DFT results

compound	space group	case	method	remark	hole mass (harmonic mean over directions) [m_e]
Ba5OSe4	I4/mmm	-	DFT (PBEsol)	-	0.465
Ga4Se3S	-	sheet	GLLB-SC	doubtful	2.715
gallium scandium oxide (GaSc3O6)	R3	(0001) biaxial strain, ε = -1%	r²SCAN+rVV10	doubtful	2.927
strontium titanium tin oxide (Sr3Ti2SnO9)	P4/mmm	under biaxial strain of +4.5% in the (001) plane, other dimensions fixed	DFT (PBE)	doubtful	1.312